First-principles data

Ge_In substitutional defect in the In core of a pure-edge Lomer dislocation in InP (space group F-43m, no. 216) (Burgers vector 1/2⟨110⟩, line along ⟨110⟩, glide plane (001), core structure: 5/7 ring, one defect per 16.7 Å of line) was studied in DFT-r2SCAN (remark: the crystal between the cell's cores is strongly sheared), where its distance from Ge to its nearest atom (at the core, charge +1) equals 2.30 Å, its Löwdin charge of Ge (at the core, charge +1) equals 0.35 e, its distance of its best site from the core's centre (charge +1) equals 4.9 Å and its excess Voronoi volume of its best site in the clean core (charge +1) equals -9.2 %.
an additional germanium atom in the amorphous Ta2O5 matrix (charge +1, mean over cells' lowest sites) was studied in DFT-r2SCAN (remark: this method missed its lab check; a learned potential made the glass; charge or spin leaves the guest in some cells), where its distance from Ge to its nearest atom equals 1.91 Å.
Ge dopant on the Ga sublattice at the As-core Lomer dislocation (pure edge) in GaAs (space group F-43m, no. 216) (Burgers vector 1/2⟨110⟩, line along ⟨110⟩, glide plane (001), core structure: 5/7 ring, one defect per 16.0 Å of line) was studied in DFT-r2SCAN (remark: the crystal between the cell's cores is strongly sheared), where its distance from Ge to its nearest atom (at the core, charge +1) equals 2.38 Å, its Löwdin charge of Ge (at the core, charge +1) equals 0.27 e, its distance of its best site from the core's centre (charge +1) equals 5.6 Å and its excess Voronoi volume of its best site in the clean core (charge +1) equals -8.6 %.
an extra Ge atom in hydrogenated amorphous silicon, with 10% H (charge 0, mean over cells' lowest sites) was studied in DFT-r2SCAN (remark: this method missed its lab check; a learned potential made the glass), where its distance from Ge to its nearest atom equals 2.07 Å.
Within DFT-r2SCAN, Ge_P at the B core of the 30° Shockley partial dislocation in BP (space group F-43m, no. 216) (Burgers vector 1/6⟨112⟩, line along ⟨110⟩, glide plane (111), core structure: glide set, with its core atoms paired along the line, one defect per 12.8 Å of line) is found to have a distance from Ge to its nearest atom (at the core, charge -1) of 2.02 Å, a Löwdin charge of Ge (at the core, charge -1) of 0.42 e, a distance of its best site from the core's centre (charge -1) of 2.8 Å and an excess Voronoi volume of its best site in the clean core (charge -1) of 7.2 %.